Calculated properties

formula  symmetry  theory  remark  result  experiment
hexagonal Zr(10-11) with a hexagonal Ti5Si3(10-10) overlayer  -  r2SCAN+rVV10  -  separation work 4.00 J/m²; shortest interfacial contact distance 2.72 Å; contact potential difference -0.170 eV  -
Cu2WS4 on MoSi2N4  -  r2SCAN+rVV10 with HSE06 band edges  this method failed a lab check: barrier for holes  valence band offset of MoSi2N4 with respect to Cu2WS4 0.402 eV  -
cubic Ge(100) with a tetragonal KGa3(112) overlayer  -  r2SCAN+rVV10 with HSE06 band edges  -  valence band offset of KGa3 with respect to Ge -0.162 eV; conduction band offset of KGa3 with respect to Ge -0.314 eV  -
Pm-3m YMg(110) on F-43m SiC(110)  -  r2SCAN+rVV10 with HSE06 band edges  this method failed a lab check: a barrier's change between two metals on one substrate  electron injection barrier 0.732 eV; hole injection barrier 1.49 eV  -
tetragonal TaBO4(100) with a rhombohedral RbSmO2(0001) overlayer  -  r2SCAN+rVV10  -  separation work 0.322 J/m²; shortest interfacial contact distance 2.99 Å; potential step due to the interface dipole -2.54 eV  -
Fm-3m NbN(100) on Fm-3m Li2O(111)  -  r2SCAN+rVV10 with HSE06 band edges  this method failed a lab check: a barrier's change between two metals on one substrate  electron injection barrier 3.16 eV; hole injection barrier 3.51 eV  -
1L-WTeSe/1L-MoSSe  -  r2SCAN+rVV10 with HSE06 band edges  -  conduction band offset of WTeSe with respect to MoSSe -0.249 eV  -
tetragonal Ba2ZnN2(001) with a hexagonal CdS(10-10) overlayer, lattice match 2  -  r2SCAN+rVV10  -  separation work 1.06 J/m²; shortest interfacial contact distance 2.10 Å; potential step due to the interface dipole 2.64 eV  -
HfO2(001) (Pbca) with a cubic LaSe(100) overlayer  -  r2SCAN+rVV10 with HSE06 band edges  this method failed a lab check: a barrier's change between two metals on one substrate  electron injection barrier 0.668 eV; hole injection barrier 5.34 eV  -
tetragonal InGaSb2(100) [zincblende (110)] with a cubic Ag2MoO4(110) overlayer  -  r2SCAN+rVV10  -  separation work 0.985 J/m²; shortest interfacial contact distance 1.89 Å; potential step due to the interface dipole -0.0244 eV  -
Na/GaP(110) interface  -  r2SCAN with HSE06 band edges  this method failed a lab check: a barrier's change between two contacts on one III–V crystal; this method failed a lab check: a barrier's change between two nitrides or other such compounds on Si or Ge  electron injection barrier 1.03 eV; hole injection barrier 1.21 eV  Na on GaP: Schottky barrier for holes 1.1 eV ((110) face, laterally homogeneous, image-force corrected, I/V)
hexagonal MoS2(0001) with a trigonal GeO2(10-10) overlayer  -  r2SCAN+rVV10  -  shortest interfacial contact distance 2.55 Å  -
S3 Sr1  Pc  HSE06 with spin-orbit coupling where it matters, at 300 K  -  valence-band DOS effective mass md* from HSE06 0.97 m₀  -
cubic NiMnSb(110) with a monoclinic TaSb2(001) overlayer  -  r2SCAN+rVV10  -  separation work 2.43 J/m²; shortest interfacial contact distance 2.64 Å; contact potential difference -0.717 eV  -
P63mc CdSe(10-10) on Pm-3m BaSnO3(100)  -  r2SCAN+rVV10 with HSE06 band edges  -  valence band offset of CdSe with respect to BaSnO3 2.20 eV; conduction band offset of CdSe with respect to BaSnO3 1.07 eV  -
rhombohedral CuRhO2(01-12) with a rhombohedral SrNiF6(11-20) overlayer  -  r2SCAN+rVV10 with HSE06 band edges  -  valence band offset of SrNiF6 with respect to CuRhO2 -2.40 eV; conduction band offset of SrNiF6 with respect to CuRhO2 -0.860 eV  -